GGA-PBEsol gives Ti4MoCo in Cmmm a V/N of 14.7 Å³ per atom.